Mg5O4Te (space group P-421m) by r2SCAN meta-GGA → mean time between polar phonon emissions by a hot electron 7.7 fs, hot-electron cooling rate −dE/dt from polar LO-phonon emission 8.301 eV/ps, hot-carrier effective mass for electrons 0.315 m_e, 1/ε∞ − 1/ε_0 entering the cooling rate 0.1124
Ba₃S₇Zr₂ (space group P2₁/m) by r²SCAN+rVV10 → mean time between polar phonon emissions by a hot electron 6.1 fs, hot-electron cooling rate −dE/dt from polar LO-phonon emission 4.612 eV/ps, hot-carrier effective mass for electrons 0.544 m_e, hot-hole polar optical phonon emission time 3.8 fs, Fröhlich cooling rate of a hot hole 7.265 eV/ps, effective mass of hot holes 0.904 m_e